Calculated properties

crystal & case & functional & remark & Bader charge on Ir in the ground state [e] & Q_Bader of Ir (final state, incl. core-hole charge) [e] \\
\hline
pristine iridium (111) substrate & surface Ir atom (bonded to 9 Ir, and to Ru of the adsorbate; level with the adsorbate-free surface's top heavy atom; one of 2 alike) beside reacted RuCp2 (split into C10H8Ru (on Ir) and 2 × H (on Ir)), surface coverage 0.98 nm⁻² & r2SCAN on r2SCAN+rVV10 geometries & other products may be lower & -0.05 & -0.20 \\